Calculated properties

Mg2Cd3Se2Te3 (Cm), Br substituting for Te (site 2 of 3), 1 in 9; HSE06 (remark: doubtful: it includes the strain energy of another functional's geometry); substitution energy E_sub: 0.92 eV
La8P3NS3 (R-3m), selenium substitutional on sulfur (SeS), sublattice concentration 1/6; r²SCAN+SOC (remark: doubtful: it includes the strain energy of another functional's geometry); substitution energy E_sub: 0.43 eV
Sr3Mn2FeO9 (P3m1), sodium substitutional on strontium (NaSr) (site 2 of 3), sublattice concentration 1/9; r²SCAN-L (remark: doubtful: it includes the strain energy of another functional's geometry); substitution energy E_sub: 4.22 eV
Ti5Ni4P4 (P-1), platinum substitutional on nickel (PtNi), sublattice concentration 1/8; PET-OMat-S (machine-learned potential); substitution energy E_sub: 0.32 eV
antifluorite magnesium germanide (Fm-3m), tin substitutional on magnesium (SnMg), sublattice concentration 1/32; HSE06 (remark: doubtful: it includes the strain energy of another functional's geometry); substitution energy E_sub: 1.78 eV
Sn3Te (P4/mmm), sulfur substitutional on tellurium (STe), sublattice concentration 1/8; PBEsol; substitution energy E_sub: -0.26 eV
Sb2AsS2 (C2/m), Bi substituting for As, 1 in 6; r²SCAN+D3(BJ); substitution energy E_sub: 0.27 eV
Co2Al5 (P63/mmc), As substituting for Co (12-fold site), 1 in 8; HSE06 (remark: doubtful: it includes the strain energy of another functional's geometry); substitution energy E_sub: 2.67 eV
palladium(II) selenide (P4_2/m), hafnium substitutional on palladium (HfPd) (site 1 of 3), sublattice concentration 1/16; AM05 (remark: doubtful: it includes the strain energy of another functional's geometry); substitution energy E_sub: -2.26 eV
magnesium acetylide (P4_2/mnm), iron substitutional on magnesium (FeMg), sublattice concentration 1/16; MACE-MPA-0 (machine-learned potential); substitution energy E_sub: 2.29 eV
antimony trisulfide (P-1), germanium substitutional on antimony (GeSb) (site 3 of 4), sublattice concentration 1/16; HSE06+D3(BJ) (remark: doubtful: it includes the strain energy of another functional's geometry); substitution energy E_sub: 1.10 eV
Pd5Ag7Sn3Sb (Pm), Pb substituting for Ag (site 6 of 7), 1 in 14; MACE-MPA-0 (machine-learned potential); substitution energy E_sub: 0.64 eV
HfSnPt2Se8 (P2/m), chromium substitutional on platinum (CrPt) (site 2 of 2), sublattice concentration 1/4; HSE06 (remark: doubtful: it includes the strain energy of another functional's geometry); substitution energy E_sub: -0.49 eV
ScHf2Pt2 (P4/mbm), titanium substitutional on scandium (TiSc), sublattice concentration 1/6; PET-OMat-S (machine-learned potential); substitution energy E_sub: 0.47 eV
GaBPAs (R3m), tin substitutional on gallium (SnGa), -1.2% biaxial strain in the (0001) plane (indexed on the ordered cell), 1 in 7; PBEsol (remark: doubtful); substitution energy E_sub: 1.88 eV
Mn2CoNi5 (P4/mmm), Fe substituting for Mn (next to 12 Ni), 1 in 8; PBEsol; substitution energy E_sub: -0.03 eV
ZrV4Mo (F-43m), chromium substitutional on vanadium (Cr_V), sublattice concentration 1/16; HSE06; substitution energy E_sub: 0.73 eV
PbZnSe2 (P6_3mc), bismuth substitutional on lead (BiPb), sublattice concentration 1/8; LDA (remark: doubtful: it includes the strain energy of another functional's geometry); substitution energy E_sub: 0.79 eV
CsYbCl3 (R-3m), rubidium substitutional on cesium (RbCs), sublattice concentration 1/7; r²SCAN+D4; substitution energy E_sub: 0.31 eV
A15 Nb3Si, magnesium substitutional on silicon (MgSi), sublattice concentration 1/8; HSE06; substitution energy E_sub: 2.78 eV
Bi2Sb4Se3Te6 (P1), sulfur substitutional on selenium (SSe) (next to 1 Bi and 5 Sb), sublattice concentration 1/6; r²SCAN+D3(BJ); substitution energy E_sub: -0.03 eV
Ni5CuGe2 (Pbam), aluminum substitutional on germanium (AlGe), sublattice concentration 1/8; PBEsol; substitution energy E_sub: -0.76 eV
Sr5As3H (P6_3/mcm), phosphorus substitutional on arsenic (PAs), sublattice concentration 1/12; SevenNet-l3i5 (machine-learned potential); substitution energy E_sub: 0.18 eV
rhombohedral BaTiO3 (R3m), Rb substituting for Ba, 1 in 9; r2SCAN; substitution energy E_sub: 5.18 eV
BiSb2Te3 (P-3m1), S substituting for Te (next to 3 Sb), 1 in 24; r²SCAN+D3(BJ); substitution energy E_sub: -0.07 eV
Ti2Co3Al3 (P4mm), lead substitutional on aluminum (PbAl) (12-fold site), sublattice concentration 1/12; r2SCAN; substitution energy E_sub: 1.89 eV
C14 Laves phase TaCo2, manganese substitutional on cobalt (MnCo) (site 1 of 2), sublattice concentration 1/24; PET-OMat-S (machine-learned potential); substitution energy E_sub: -0.21 eV
cadmium germanium phosphide chalcopyrite, cobalt substitutional on germanium (CoGe), sublattice concentration 1/8; LDA (remark: doubtful: it includes the strain energy of another functional's geometry); substitution energy E_sub: 1.02 eV
potassium tetrafluorozincate (I4/mmm), sulfur substitutional on fluorine (SF) (6-fold site), sublattice concentration 1/20; HSE06; substitution energy E_sub: 5.75 eV
magnesium orthovanadate (Cmce), platinum substitutional on vanadium (Pt_V), sublattice concentration 1/4; SCAN (remark: doubtful: it includes the strain energy of another functional's geometry); substitution energy E_sub: 10.56 eV
TiNi3Ge2 (P6_3/mmc), tin substitutional on germanium (SnGe), sublattice concentration 1/12; r²SCAN+rVV10 (remark: doubtful: it includes the strain energy of another functional's geometry); substitution energy E_sub: 0.72 eV
Pt2CuAl3 (P-4m2), cadmium substitutional on aluminum (CdAl) (next to 4 Pt), sublattice concentration 1/12; MACE-MPA-0 (machine-learned potential); substitution energy E_sub: 1.32 eV